| Compound | Space group | Theory | Result |
|---|---|---|---|
| tetragonal AcLiF4 | I41/a | HSE06 | computed minimum direct band gap 9.32 eV |
| rhombohedral WTlF7 | R3 | HSE06 | computed minimum direct band gap 4.69 eV |
| La2NbReN6 | Pc | HSE06 | computed minimum direct band gap 1.26 eV |
| NaCrZrF7 | C2/m | r²SCAN+U | computed minimum direct band gap 2.17 eV |
| hexagonal TiAlKO4 | P63 | HSE06 | computed minimum direct band gap 6.09 eV |
| orthorhombic Al2BeS4 | Pnma | r²SCANh | computed minimum direct band gap 3.81 eV; volumetric mass density 2.30 g/cm³; decomposition energy (negative if stable) 87 meV per atom |
| Ra2BiInO5 | Cc | HSE06 | computed minimum direct band gap 1.60 eV |
| orthorhombic RbOH | Cmc21 | r²SCAN+rVV10 | computed minimum direct band gap 4.37 eV |